Simulation summary

Formula, Space group, Case, Method, Remark, Result
BaCaAu2, Fm-3m, "(110) surface, 5.3 Å film", LDA, -, surface energy γ 0.67 J/m²
orthorhombic In₃Fe₁₃, "Amm2, orthorhombic", -, r²SCAN, -, mean density of states in a window of roughly ±0.4 eV centred on EF 0.552 states/eV per atom; near-EF spin polarization -45.24 %; largest atomic spin magnetic moment 2.843 μB
AlPd, -, "slab model of the (110) surface, about 10 Å thick", GGA-PBEsol, -, WF 4.61 eV
rutile GeO₂, -, "Ir_Ge, 1 in 8", r²SCAN, -, total magnetic moment per cell 1 μB; largest atomic spin magnetic moment 0.534 μB
Li3VOF5, P1, -, GGA-PBEsol, -, largest atomic spin magnetic moment 0.758 μB
rhombohedral HgSnS₂, "R3̄m, rhombohedral", "(112̄0) face, 5.4 Å film", HSE, -, ionization potential 5.61 eV
trigonal PtSn₃S₄Se₄, "P3m1, trigonal", "Al_Sn (site 1 of 3), 1 in 9", HSE, "doubtful: the k-mesh, or the interpolation on it, may be too coarse", calculated maximum gap around the Fermi energy 0.701 eV
RuWO5, Amm2, -, HSE, -, mean density of states in a window of roughly ±0.2 eV centred on EF 0.166 states/eV per atom
Mn2PdNi3, P2/m, -, r²SCAN, -, V/N 12.4 A^3/atom
triclinic Al₃Ga₄Sb₇, "P1, triclinic", "neutral Al_Ga (site 2 of 2), 28-atom cell, from the pure elements", r²SCAN, -, defect formation enthalpy ΔHf -0.07 eV
orthorhombic Al₄CuPdCa₂, "Amm2, orthorhombic", "(010) face, 10.4 Å film", r2SCAN+SOC, doubtful: it includes the strain energy of another functional's geometry, surface energy γ 1.32 J/m²
Fe6SnSi, P4/mmm, -, GGA-PBEsol, -, mean density of states in a window of roughly ±0.4 eV centred on EF 0.887 states/eV per atom; near-EF spin polarization -15.17 %; largest atomic spin magnetic moment 2.656 μB